Computed values

According to LAK, TiO2 (space group Fd-3m) has a calculated minimum direct band gap of 3.802 eV. Experimentally, TiO2 (anatase, I41/amd) has a smallest direct gap of 3.5 eV.